First-principles data

Q: What does r2SCAN+rVV10 give for a surface O atom (bonded to 3 Hf, and to C of the adsorbate; 1.5 Å below the adsorbate-free surface's top heavy atom) beside intact adsorbed CO2 on hydroxylated monoclinic HfO2(-111), with 2.3 terminal OH and 2.3 bridging OH per nm² (coverage 0.76 per nm²) (remark: at best metastable, as a reacted form is lower)?
A: The shortest bond length O-Hf is 2.23 Å, the longest bond length O-Hf is 2.35 Å and the bond length O-C (to the adsorbate) is 1.37 Å.

Task: estimate the LAK on r2SCAN geometries result for an O atom (neighbours Ga at 1.77 Å (which has 4 O), Ga at 1.86 Å (4 O), In at 2.10 Å (5 O); 3.3 Å from the defect) at an O vacancy (charge +2; the missing O was bonded to 1 In and 2 Ga; nearest metals Ga at 2.1 Å, In at 2.2 Å, Ga at 2.4 Å, Zn at 3.0 Å and Ga at 3.0 Å) in amorphous InGaZnO4 (cooled at 270 K/ps) (remark: such values missed their lab check; a learned potential made the glass; includes a lasting rearrangement of the glass).
Answer: quadrupole coupling C_Q of ¹⁷O 5.38 MHz and field-gradient asymmetry η 0.73

Q: What does r2SCAN give for the (F_O + C_O) complex in bixbyite In2O3 (space group No. 206) (charge +1)?
A: The Bader charge of In (one atom 3.4 Å from the defect's centre) is 1.95 e, the Bader charge of O (one atom 3.5 Å from the defect's centre) is -1.28 e, the Bader charge of In (one atom 3.6 Å from the defect's centre, the lower in value of 2 sorts there) is 1.72 e, the Bader charge of In (one atom 3.6 Å from the defect's centre, the higher in value of 2 sorts there) is 1.87 e, the Bader charge of In (one atom 3.7 Å from the defect's centre) is 1.93 e and the Bader charge of O (one atom 3.9 Å from the defect's centre) is -1.28 e.

Task: estimate the PBE0-D3(BJ)/SMD//B3LYP-D4 result for NH2O⁻-induced Si–H bond rupture in SiH(SiH3)2-H (a molecular model of silicon) in aqueous media (3 further explicit waters, etchant at 1 mol/L, associative path) (remark: this method missed its lab check; the change with temperature is unreliable).
Answer: log10 of the Eyring rate per bond in s⁻¹ (80 °C, 1 mol/L of etchant) 1.0

Q: What does scalar-relativistic ωB97M-V give for an isolated I⁰–Ir⁰ atom pair (lowest electronic state found, head-on collision, by centre-of-mass energy) (remark: not checked against measurements; lacks spin-orbit coupling, which matters here)?
A: The distance of closest approach (at 1 eV) is 1.967 Å, the distance of closest approach (at 3 eV) is 1.889 Å, the distance of closest approach (at 10 eV) is 1.731 Å, the distance of closest approach (at 30 eV) is 1.528 Å and the distance of closest approach (at 100 eV) is 1.270 Å.

Q: What does r2SCAN give for the asymmetric Σ3 [1-10] tilt grain boundary with (55-1)/(117) boundary planes in fcc Ag (remark: this method missed its lab check; a lower structure may exist)?
A: The grain boundary energy is 0.319 J/m² and the excess volume per area is 0.18 Å.

Task: estimate the rev-vdW-DF2 result for a single Ru adatom on bare GaAs(110) (remark: the same calculation in r2SCAN+rVV10 missed its lab check on metal adatoms; it lies within the top layers, so is no ordinary adatom; functionals disagree on its spin).
Answer: adsorption energy from the free atom (negative if bound) -4.699 eV

Q: What does PBEsol (partly with r2SCAN force constants) + T-matrix and Boltzmann transport give for a P_N center in β-Si3N4 (6h N site, neutral, P relaxed off the site, 1e20 defects/cm³, averaged over directions) (remark: the same calculation in r2SCAN missed its lab check; may not be converged in the phonon mesh; this method makes the pure crystal's conductivity far too high)?
A: The lattice thermal conductivity at 200 K is 121 W/(m K), the lattice thermal conductivity at 400 K is 65.4 W/(m K) and the lattice thermal conductivity at 600 K is 45.7 W/(m K).

Q: What does ωB97M-V//r2SCAN+rVV10 with a CCSD(T) cluster correction give for the reaction AsH3(g) + H* → AsH2* + H2(g) (exchange with a surface group; the two bonds swap partners) at a surface Si atom on H-covered Si(001)-2×1 (2.36 nm² cell) (remark: not checked against measurements)?
A: The activation barrier (from the adsorbed state) is 2.43 eV, the transition-state energy (relative to the separated reactants) is 2.16 eV, the reverse barrier (from the adsorbed products) is 2.58 eV and the overall barrier (largest rise from any state to a later one, desorption included) is 2.43 eV.

Task: estimate the r2SCAN+rVV10 result for one NO molecule in SiO2 with an amorphous structure (at one cell's lowest site, centred 2.97 Å from the nearest atom of the undisturbed glass, closest contact N to O 2.87 Å, at rest) (remark: a learned potential made the glass; the search can miss sites where the gas takes an electron or reacts).
Answer: Bader charge of the molecule -0.01 e, share of the free molecule's spin that stays on it 0.99, bond length in the molecule 1.166 Å, largest displacement of an atom of the glass 0.14 Å and strain energy of the glass 0.01 eV

Task: estimate the r2SCAN result for an In atom (bonded to 5 O at 2.04 to 2.30 Å) in amorphous oxide with a metal composition of In:Ga:Zn = 10:1:1 (defect-free, quenched sample 4) (remark: such values missed their lab check, which had only other elements; a learned potential made the glass).
Answer: quadrupole coupling C_Q of ¹¹⁵In -340 MHz and field-gradient asymmetry η 0.50

Task: estimate the r2SCAN result for an O atom (bonded to 1 In and 3 Zn; 3.30 Å from the defect) at an O vacancy (charge 0; the missing O was bonded to 4 Zn; nearest metals Zn at 1.5 Å, Zn at 1.9 Å, Zn at 2.2 Å, Zn at 2.3 Å and Zn at 3.3 Å) in a-In-Zn-O (cation ratio In:Zn = 1:3) (remark: not checked against measurements; a learned potential made the glass; includes a lasting rearrangement of the glass; with the core hole its sign may differ).
Answer: initial-state O 1s binding-energy shift (relative to its element's mean in the defect-free film) -0.24 eV and initial-state O 1s binding-energy shift (relative to the same atom without the defect) -0.09 eV

Task: estimate the r2SCAN+rVV10 result for the reaction Si-N + HF → Si-F + H-N of one molecule with one Si-N bond in Si4O5N2 with an amorphous structure (at one 1.73 Å bond picked as typical, with the attacked Si bonded to 2 O and 2 N, and the leaving N to 3 Si at angles of 131° and 131° to the bond) (remark: a learned potential made the glass).
Answer: zero-point correction to the energy of the molecule beside the bond before it reacts (relative to the free gas and the empty glass) 0.07 eV

Q: What does PBE0-D3(BJ)//ωB97X-D3(BJ) give for the gas-phase dissociation NbF4Cl → NbF3Cl + F (remark: not checked against measurements)?
A: The bond dissociation energy at 0 K is 4.99 eV.

Q: What does r2SCAN + T-matrix and Boltzmann transport give for V_O in bromellite (BeO) (charge +2, no free-carrier scattering, 1e20 defects/cm³) (remark: this method missed its lab check on dopants that give free carriers; the defect's scattering is probably a little low; a lower structure may have been missed; this charge state may not be the stable one)?
A: The lattice thermal conductivity at 300 K (perpendicular to c) is 156 W/(m K) and the lattice thermal conductivity at 300 K (along c) is 161 W/(m K).

Q: What does ωB97M-V//r2SCAN+rVV10 give for an inhibitor layer of (dimethylamino)dimethyl(octyl)silane (bound by SiMe2(nOct)(NMe2) + H* → SiC10H23* + C2H7N) on amorphous Al2O3 with 7.2 OH/nm² (1.11 nm² cell) (remark: r2SCAN+rVV10 missed its lab check on layers' densities and losses; one patch of a glass that a learned potential made; the slab has a lower form)?
A: The saturation coverage (until sites run out or further molecules gain over 0.8 eV less than the first) is 2.7 molecules per nm².